Relaxed structures from a DFT study of Mg on In's site at the In core of the 90° Shockley partial in InP (F-43m)

They can include metastable forms and reference structures, such as a clean host or a free molecule. Learned potentials proposed many of the starting structures, and made any amorphous part.

The defect in the dipole's cell (In287MgP288, charge +3), relaxed in r2SCAN:
576
Lattice="20.4103 -20.5032 0.021 22.9027 20.5032 -0.0398 0 0 16.707" pbc="T T T"
P 11.416 -10.682 0.018
P 21.136 -7.265 0.001
P 28.302 -7.25 0.001
In 8.967 -6.382 0.008
In 23.545 -6.398 -0.001
In 30.703 -6.416 0.023
P 30.782 -3.854 0.008
P 37.701 -3.922 -0.004
P 8.895 -3.806 0.005
P 3.634 -0.438 0.011
In 8.408 0.49 0.045
In 15.058 0.686 0.017
P 36.885 2.934 -0.013
P 7.968 3.019 -0.008
P 22.049 2.988 -0.015
In 17.364 3.914 -0.004
In 24.477 3.868 -0.017
P 17.418 6.447 0.005
P 24.59 6.422 -0.009
P 31.879 6.353 0.035
In 34.305 7.236 -0.011
In 12.665 7.295 -0.011
In 19.827 7.283 -0.005
In 27.015 7.265 -0.004
P 12.655 9.824 -0.004
P 19.837 9.832 0.002
P 27.054 9.829 -0.01
In 15.051 10.652 0.035
In 22.237 10.695 -0.012
In 29.474 10.679 0.002
P 22.191 13.253 -0.02
P 29.454 13.251 -0.02
In 17.399 14.037 -0.006
In 24.596 14.104 -0.026
In 31.864 3.774 0.109
P 15.011 13.193 0.089
In 33.187 -3.079 0.287
P 33.937 -0.61 0.898
P 36.012 -0.625 1.735
P 12.746 -3.784 1.992
P 30.042 -0.493 2.004
P 22.916 -0.428 2.049
In 25.368 0.448 1.986
In 40.876 0.449 2.016
P 20.852 16.646 2.049
In 23.238 17.512 2.037
P 22.886 20.062 2.004
P 17.64 -17.508 2.078
In 20.047 -16.648 2.08
P 19.919 -14.096 2.085
P 27.084 -14.041 2.072
In 15.029 -13.277 2.093
In 22.32 -13.238 2.084
P 15.035 -10.694 2.09
P 22.288 -10.683 2.085
P 29.445 -10.637 2.088
In 31.859 -9.87 2.096
In 10.209 -9.795 2.111
In 17.461 -9.834 2.093
In 24.683 -9.815 2.087
P 17.514 -7.262 2.097
P 24.719 -7.262 2.085
P 31.846 -7.339 2.095
P 10.224 -7.202 2.099
In 12.669 -6.371 2.051
In 19.943 -6.412 2.089
In 27.117 -6.41 2.084
P 27.222 -3.855 2.074
P 5.246 -3.817 2.1
P 20.09 -3.847 2.091
In 36.519 -3.136 2.098
In 15.244 -3.005 2.058
In 22.52 -2.972 2.077
In 29.62 -3.032 2.091
In 7.662 -2.923 2.118
P 15.755 -0.455 2.114
In 4.838 0.445 2.098
In 18.222 0.438 2.093
In 11.506 0.668 2.127
P 4.41 2.982 2.064
P 18.472 2.987 2.082
P 25.693 2.993 2.058
P 11.377 3.161 2.099
In 35.547 3.712 2.073
In 28.154 3.821 2.068
In 6.753 3.926 2.055
In 20.889 3.859 2.076
In 13.79 3.95 2.14
P 35.508 6.309 2.063
P 20.993 6.412 2.085
P 28.234 6.388 2.077
P 13.832 6.474 2.093
In 30.67 7.225 2.127
In 9.046 7.339 2.058
In 16.243 7.277 2.104
In 23.401 7.282 2.081
P 16.244 9.816 2.118
P 23.435 9.841 2.079
P 30.699 9.808 2.09
In 18.639 10.67 2.093
In 25.848 10.695 2.077
P 18.591 13.22 2.091
P 25.82 13.26 2.066
In 20.978 14.09 2.071
In 28.235 14.118 2.071
In 34.229 -6.523 2.224
P 7.316 -0.365 2.176
P 33.033 2.882 2.246
P 34.168 -3.989 2.41
In 32.349 0.416 2.645
P 39.585 -0.435 4.034
In 28.816 0.429 4.035
In 37.098 0.427 3.98
In 11.602 -3.002 4.143
P 12.398 -0.522 4.119
P 3.568 -0.447 4.12
P 26.424 -0.435 4.126
In 1.153 0.436 4.122
P 36.858 2.968 4.141
In 39.297 3.836 4.12
In 24.492 3.856 4.149
P 24.448 16.648 4.131
In 19.647 17.529 4.124
P 21.235 -17.52 4.17
In 23.624 -16.651 4.172
P 16.28 -14.108 4.174
P 23.507 -14.102 4.175
In 18.698 -13.25 4.172
In 25.891 -13.23 4.177
P 11.42 -10.697 4.189
P 18.678 -10.689 4.175
P 25.852 -10.685 4.177
In 13.836 -9.8 4.178
In 21.09 -9.832 4.174
In 28.24 -9.839 4.179
P 21.137 -7.272 4.173
P 28.245 -7.305 4.178
P 13.865 -7.212 4.17
In 30.66 -6.576 4.189
In 16.309 -6.383 4.181
In 23.543 -6.402 4.172
In 9.02 -6.283 4.191
P 30.639 -4.057 4.165
P 37.712 -3.897 4.198
P 16.422 -3.804 4.189
P 23.679 -3.845 4.166
P 9.046 -3.664 4.191
In 3.944 -2.993 4.17
In 18.896 -2.983 4.176
In 26.086 -2.982 4.16
P 19.298 -0.438 4.211
In 21.755 0.44 4.158
P 29.347 2.946 4.179
P 14.941 3.009 4.179
P 22.065 2.987 4.159
P 7.871 3.115 4.158
In 17.343 3.866 4.186
In 10.214 4.044 4.215
P 31.875 6.343 4.238
P 17.409 6.411 4.188
P 24.605 6.417 4.161
P 10.245 6.556 4.151
In 34.308 7.217 4.159
In 12.655 7.322 4.183
In 19.811 7.266 4.176
In 27.028 7.273 4.162
P 19.83 9.816 4.177
P 27.073 9.842 4.16
P 12.645 9.851 4.178
In 15.056 10.635 4.214
In 22.227 10.683 4.168
In 29.496 10.71 4.171
P 22.18 13.239 4.158
P 29.503 13.296 4.154
In 17.401 14.053 4.185
In 24.581 14.091 4.15
In 14.746 0.475 4.27
In 8.399 0.606 4.333
In 31.846 3.764 4.329
P 15.031 13.168 4.264
In 32.926 -3.114 4.488
P 32.248 -0.628 5.126
In 10.839 0.61 5.765
P 30.167 -0.625 5.945
P 36.135 -0.498 6.129
In 40.824 0.433 6.129
P 5.202 -3.858 6.249
In 29.581 -3.118 6.239
P 7.004 -0.438 6.225
In 4.629 0.434 6.246
In 25.327 0.461 6.24
P 25.671 3.003 6.25
P 11.427 3.064 6.205
In 28.118 3.849 6.24
P 35.559 6.395 6.249
In 9.043 7.337 6.249
In 25.843 10.675 6.248
P 25.801 13.236 6.237
In 20.975 14.096 6.243
In 28.213 14.086 6.234
P 20.839 16.654 6.218
In 23.225 17.518 6.214
P 22.859 20.069 6.159
P 17.607 -17.519 6.254
In 20.02 -16.66 6.256
P 19.904 -14.104 6.265
P 27.077 -14.048 6.278
In 15.075 -13.236 6.267
In 22.307 -13.246 6.264
P 15.055 -10.667 6.263
P 22.277 -10.69 6.266
P 29.443 -10.636 6.272
In 31.854 -9.852 6.291
In 10.214 -9.8 6.276
In 17.479 -9.822 6.262
In 24.673 -9.823 6.265
P 17.526 -7.256 6.257
P 24.705 -7.271 6.265
P 31.847 -7.318 6.299
P 10.23 -7.208 6.271
In 19.952 -6.409 6.261
In 27.105 -6.436 6.271
In 12.669 -6.348 6.283
P 27.186 -3.885 6.262
P 12.742 -3.756 6.308
P 20.095 -3.848 6.256
In 22.522 -2.975 6.255
In 36.514 -3.044 6.271
In 7.602 -2.941 6.251
In 15.242 -2.938 6.306
P 22.905 -0.432 6.254
In 18.129 0.438 6.323
P 4.373 2.986 6.251
P 18.489 2.978 6.266
In 20.898 3.85 6.253
In 35.643 3.836 6.273
In 6.726 3.913 6.257
In 13.813 3.903 6.274
P 13.834 6.443 6.251
P 20.997 6.406 6.259
P 28.223 6.408 6.258
In 30.657 7.249 6.302
In 16.235 7.27 6.281
In 23.404 7.27 6.25
P 16.243 9.811 6.3
P 23.431 9.828 6.253
P 30.696 9.824 6.265
In 18.639 10.659 6.266
P 18.596 13.207 6.263
In 34.24 -6.514 6.367
P 15.673 -0.397 6.441
P 33.22 2.938 6.427
P 34.195 -3.974 6.483
In 33.851 0.464 6.815
P 10.512 -0.468 8.065
In 29.118 0.438 8.186
In 37.374 0.402 8.165
P 21.219 -17.523 8.35
P 13.892 -7.242 8.35
P 37.7 -3.922 8.349
P 8.851 -3.845 8.339
P 23.688 -3.835 8.346
In 3.954 -3.007 8.34
In 26.095 -2.953 8.342
In 11.264 -2.939 8.283
P 3.517 -0.464 8.348
P 39.768 -0.45 8.274
P 26.624 -0.426 8.251
In 1.091 0.427 8.324
In 8.144 0.437 8.301
In 21.742 0.443 8.34
P 36.885 2.932 8.342
P 7.934 2.997 8.308
P 22.06 2.987 8.348
P 29.382 2.977 8.307
P 15.007 3.098 8.347
In 39.298 3.847 8.321
In 24.482 3.865 8.341
In 10.275 3.952 8.284
P 24.591 6.418 8.346
P 10.249 6.482 8.31
In 34.306 7.232 8.341
In 12.652 7.289 8.333
In 19.834 7.29 8.349
In 27.015 7.257 8.35
P 12.648 9.819 8.342
P 27.048 9.818 8.343
In 22.236 10.693 8.341
P 22.18 13.249 8.333
P 29.436 13.228 8.329
In 17.398 14.036 8.347
In 24.583 14.093 8.324
P 24.45 16.651 8.305
In 19.647 17.497 8.316
In 23.604 -16.646 8.352
P 16.283 -14.098 8.361
P 23.509 -14.093 8.356
In 18.701 -13.243 8.357
In 25.886 -13.191 8.353
P 11.417 -10.686 8.37
P 18.676 -10.681 8.355
P 25.873 -10.646 8.356
In 13.841 -9.819 8.359
In 21.088 -9.826 8.355
In 28.27 -9.795 8.362
P 21.136 -7.265 8.353
P 28.301 -7.247 8.361
In 8.946 -6.408 8.356
In 16.331 -6.411 8.354
In 23.544 -6.396 8.353
In 30.702 -6.415 8.377
P 30.783 -3.852 8.361
P 16.474 -3.85 8.352
In 18.922 -2.994 8.354
P 19.326 -0.455 8.371
In 17.381 3.914 8.352
P 31.879 6.351 8.388
P 17.439 6.451 8.361
P 19.84 9.837 8.356
In 15.046 10.649 8.387
In 29.468 10.662 8.355
P 15.009 13.192 8.441
In 14.517 0.593 8.542
In 31.864 3.773 8.461
In 33.189 -3.079 8.64
P 33.94 -0.609 9.252
In 12.007 0.635 9.779
P 36.015 -0.626 10.09
P 12.732 -3.711 10.316
In 25.384 0.45 10.34
P 11.444 3.079 10.34
P 17.635 -17.511 10.44
In 20.04 -16.649 10.445
P 19.916 -14.096 10.445
P 27.087 -14.056 10.428
In 15.029 -13.279 10.45
In 22.315 -13.237 10.445
P 15.036 -10.698 10.45
P 22.285 -10.682 10.442
P 29.448 -10.667 10.441
In 31.855 -9.874 10.443
In 17.463 -9.839 10.446
In 24.681 -9.813 10.445
P 17.519 -7.27 10.449
P 24.718 -7.26 10.441
P 31.844 -7.343 10.447
P 10.233 -7.202 10.44
In 19.945 -6.417 10.444
In 27.116 -6.408 10.443
In 12.664 -6.306 10.399
P 5.205 -3.852 10.443
P 20.095 -3.855 10.446
P 27.221 -3.852 10.429
In 22.521 -2.972 10.432
In 29.62 -3.032 10.445
In 15.257 -2.949 10.411
P 7.131 -0.476 10.437
P 30.041 -0.492 10.355
P 22.941 -0.432 10.404
In 4.676 0.433 10.417
In 40.872 0.446 10.391
P 4.399 2.982 10.415
P 18.485 2.981 10.443
P 25.698 2.995 10.417
In 35.546 3.711 10.428
In 28.158 3.822 10.424
In 6.75 3.912 10.356
In 20.889 3.856 10.438
In 13.801 3.99 10.387
P 35.507 6.308 10.418
P 20.996 6.409 10.438
P 28.236 6.388 10.433
P 13.842 6.509 10.436
In 9.065 7.301 10.4
In 16.251 7.291 10.445
In 23.4 7.277 10.435
P 23.429 9.834 10.432
P 30.702 9.808 10.444
In 18.642 10.676 10.446
In 25.841 10.682 10.43
P 18.591 13.225 10.446
P 25.801 13.244 10.417
In 20.978 14.091 10.426
In 28.215 14.088 10.419
P 20.848 16.647 10.407
In 23.234 17.511 10.396
P 22.881 20.061 10.4
In 10.214 -9.792 10.461
In 36.519 -3.138 10.453
In 7.634 -3.026 10.466
P 15.809 -0.444 10.496
In 18.204 0.434 10.47
In 30.673 7.226 10.481
P 16.249 9.828 10.469
In 34.227 -6.525 10.576
P 33.032 2.882 10.6
P 34.168 -3.99 10.763
In 32.349 0.416 10.998
P 11.94 -0.302 12.248
In 37.095 0.427 12.339
In 11.6 -2.842 12.448
P 39.581 -0.437 12.404
In 28.822 0.43 12.39
P 21.248 -17.521 12.531
In 23.636 -16.651 12.533
P 16.279 -14.11 12.531
P 23.512 -14.104 12.533
In 18.696 -13.251 12.53
In 25.896 -13.237 12.529
P 11.419 -10.693 12.544
P 18.677 -10.691 12.531
P 25.856 -10.691 12.531
In 28.248 -9.853 12.529
In 13.829 -9.784 12.526
In 21.088 -9.833 12.53
P 21.138 -7.274 12.529
P 28.247 -7.317 12.53
P 13.857 -7.192 12.51
In 30.66 -6.58 12.542
In 16.311 -6.393 12.529
In 23.542 -6.402 12.527
In 9.025 -6.3 12.529
P 30.639 -4.06 12.518
P 16.424 -3.825 12.531
P 23.681 -3.845 12.52
P 9.066 -3.688 12.514
In 3.953 -3.006 12.528
In 18.895 -2.994 12.528
In 26.087 -2.979 12.515
P 19.362 -0.458 12.543
P 3.605 -0.449 12.545
P 26.432 -0.433 12.484
In 1.172 0.434 12.515
In 14.47 0.443 12.464
In 21.796 0.44 12.516
In 7.917 0.669 12.491
P 29.35 2.948 12.535
P 14.882 2.991 12.477
P 22.068 2.989 12.521
P 36.856 2.968 12.498
P 7.942 3.151 12.489
In 17.29 3.844 12.508
In 39.295 3.834 12.48
In 10.365 3.939 12.462
In 24.495 3.859 12.508
P 17.4 6.397 12.531
P 24.605 6.419 12.517
P 10.26 6.474 12.485
In 34.307 7.221 12.513
In 12.648 7.325 12.517
In 19.802 7.258 12.522
In 27.028 7.273 12.517
P 19.828 9.811 12.528
P 27.072 9.842 12.514
P 12.639 9.853 12.529
In 22.226 10.68 12.521
In 29.495 10.708 12.523
P 22.18 13.238 12.513
P 29.501 13.293 12.502
In 17.399 14.053 12.54
In 24.582 14.089 12.506
P 24.453 16.649 12.489
In 19.647 17.528 12.483
P 37.711 -3.897 12.555
P 31.875 6.345 12.594
In 15.053 10.634 12.564
P 15.029 13.168 12.618
In 31.848 3.766 12.684
In 32.925 -3.117 12.842
P 32.248 -0.63 13.479
P 30.168 -0.627 14.3
P 36.128 -0.5 14.483
In 40.834 0.435 14.493
Mg 11.46 0.676 14.469
In 13.782 3.963 14.531
P 22.875 20.07 14.539
P 17.616 -17.518 14.609
In 20.03 -16.66 14.614
P 19.907 -14.105 14.62
P 27.101 -14.055 14.625
In 15.071 -13.232 14.619
In 22.309 -13.247 14.621
P 15.052 -10.663 14.608
P 22.278 -10.691 14.621
P 29.454 -10.662 14.618
In 31.857 -9.855 14.647
In 10.215 -9.793 14.631
In 17.477 -9.824 14.617
In 24.673 -9.823 14.615
P 17.526 -7.261 14.609
P 24.706 -7.272 14.617
P 10.229 -7.199 14.623
In 19.952 -6.414 14.616
In 27.106 -6.439 14.62
In 12.659 -6.316 14.612
P 20.098 -3.854 14.609
P 27.186 -3.888 14.614
P 5.238 -3.835 14.607
P 12.709 -3.712 14.622
In 29.581 -3.12 14.592
In 7.669 -3.003 14.579
In 15.223 -2.996 14.641
In 22.525 -2.978 14.61
In 36.511 -3.045 14.626
P 7.277 -0.433 14.647
P 15.645 -0.434 14.582
P 22.924 -0.436 14.617
In 4.773 0.437 14.63
In 18.156 0.437 14.583
In 25.341 0.463 14.601
P 4.429 2.981 14.597
P 18.449 2.982 14.606
P 25.675 3.005 14.606
P 11.422 3.113 14.595
In 35.641 3.838 14.627
In 6.778 3.913 14.634
In 20.876 3.85 14.602
In 28.121 3.853 14.596
P 20.988 6.406 14.611
P 28.225 6.412 14.613
P 35.557 6.398 14.603
P 13.842 6.485 14.6
In 9.077 7.305 14.581
In 16.247 7.286 14.615
In 23.4 7.272 14.603
P 23.434 9.832 14.607
P 30.697 9.83 14.62
In 18.645 10.665 14.616
In 25.847 10.684 14.602
P 18.601 13.211 14.618
P 25.815 13.249 14.591
In 20.981 14.099 14.598
In 28.231 14.099 14.588
P 20.848 16.657 14.574
In 23.236 17.519 14.574
P 31.846 -7.321 14.655
In 34.239 -6.516 14.721
In 30.659 7.254 14.658
P 16.248 9.822 14.652
P 34.193 -3.976 14.837
P 33.219 2.939 14.781
In 33.846 0.465 15.17
In 29.12 0.438 16.542
In 37.368 0.403 16.514
P 39.759 -0.453 16.621
P 26.626 -0.428 16.613
P 21.248 -17.521 16.697
In 23.637 -16.653 16.706
P 16.283 -14.095 16.71
P 23.521 -14.098 16.703
In 18.7 -13.241 16.71
In 25.895 -13.19 16.699
P 18.675 -10.679 16.71
P 25.877 -10.647 16.702
In 13.839 -9.816 16.702
In 21.088 -9.826 16.708
In 28.275 -9.799 16.701
P 13.885 -7.237 16.679
In 16.328 -6.419 16.703
P 16.471 -3.85 16.697
P 23.689 -3.837 16.701
In 3.989 -2.991 16.707
In 11.327 -2.956 16.693
In 18.925 -2.997 16.699
In 26.097 -2.955 16.695
P 10.916 -0.396 16.661
P 19.297 -0.449 16.683
In 1.17 0.432 16.671
In 21.731 0.443 16.68
P 29.384 2.977 16.661
P 14.906 3.161 16.693
In 39.299 3.849 16.671
In 10.288 4.002 16.656
P 10.257 6.518 16.69
P 24.48 16.665 16.659
In 19.648 17.496 16.669
